Computed values

1. LiF2H (R-3m), (10-10) surface, 4.3 Å film: HSE06 surface energy 0.5 J/m^2
2. MnPdNi2 (P4/mmm, no. 123), neutral Mn vacancy, 32-atom cell, from the pure elements: PBEsol defect formation enthalpy ΔH_f 2.1 eV
3. RhNiCu2 (I-4m2, no. 119), (1 0 0) surface, 3.6 Å film: LDA density of states N(E) averaged over approximately E_F ± 0.2 eV 1.459 states/eV per atom, spin polarization ratio near the Fermi energy -12.49 %, max. atomic spin moment m_s 0.190 μB
4. Y3Pt2Ni (P21/m), (100) surface, 10.9 Å film: PBEsol computed VBM–CBM gap 0.0 eV
5. Mg2SeI2 (P-3m1, no. 164): SCAN+rVV10 electron effective mass m* 0.38 m_0
6. TaMoCN (P-3m1), neutral Ta-on-Mo antisite, 32-atom cell: PBEsol+DMFT highest long-lived on-site d-electron moment in the paramagnetic (PM) phase 0.096 μB, largest unscreened (instantaneous) d-shell local moment 1.728 μB
7. YPd3Au4 (C2/m, no. 12), neutral Y antisite on the Pd site (next to 8 Au and 4 Pd), 32-atom cell, from the pure elements: r²SCAN+SOC (remark: doubtful: it includes the strain energy of another functional's geometry) defect formation enthalpy ΔH_f -2.5 eV
8. ordered Ta0.75Nb0.25Ni (I4mm, no. 107): LDA (remark: doubtful: it includes the strain energy of another functional's geometry) E_mix (ref. TaNi and NbNi, both P4/nmm) 0.408 meV atom⁻¹